Crystal  Space group  Functional  Enthalpy of formation [eV per atom]
Sr6Ga5N  R-3c  r2SCAN  -0.59
CsMnZrSe3  Cmcm  r2SCAN+rVV10  -1.42
TaCu3Po2Se2  Cmm2  r2SCAN+rVV10  -0.30
Ag6AuIn  P-6m2  r2SCAN  -0.06
BaLaNiS3  Cmcm  r2SCAN+rVV10  -1.92
ZrAgB  Cmcm  r2SCAN  -0.55
KC2N2I  C2/m  r2SCAN+rVV10  0.06
BaCuMg2S4  Cmcm  r2SCAN  -1.42
HgGaCl4  P-1  r2SCAN+rVV10  -1.19
CoNiRh  P21/m  r2SCAN  0.02
KAuSe  Cmcm  r2SCAN+rVV10  -0.80
C18H10S2  P21/c  r2SCAN+rVV10  0.04
Zr2Nb4Au3C3  C2/c  r2SCAN  -0.61
CsTl2ScCl6  R-3  r2SCAN+rVV10  -1.97
Na4Mn2(P2O7)F6  P2/c  r2SCAN+U  -2.69
La2OsO5  I4/m  r2SCAN  -2.84
ScTiP  P4/nmm  r2SCAN  -1.24
C10H16BrCuN4S2  C2/c  r2SCAN+rVV10  -0.11
LiGeSbSe3  P3m1  r2SCAN  -0.51
Fe2NbGa  P4/mmm  r2SCAN  -0.10
Cs2CaYbAs2  P-4m2  r2SCAN+rVV10  -1.06
AuAlS2  P2/c  r2SCAN  -0.81
SrMgAgZn  R3m  r2SCAN  -0.20
AgTeBr4  Cccm  r2SCAN+rVV10  -0.35